First-principles data

Ag3Cd (P63/mmc) was studied in PBE, where its V/N equals 18 Å³ per atom.